{"formula": "4H-SiC", "sg": "P63mc", "case": "As on Si's site next to interstitial N, in its lowest form at each charge", "xc": "r²SCAN", "remark": "not checked against measurements", "algebraically smallest eigenvalue of P_ij, the elastic dipole tensor, in the +1 charge state with E_F at the valence-band edge (positive if the crystal expands) [eV]": 9.6, "elastic dipole tensor, middle principal component, q = +1, E_F at VBM, positive if the defect expands the lattice [eV]": 12.5, "maximum principal elastic dipole, charge +1, E_F − E_VBM = 0 (positive for expansion) [eV]": 35.6}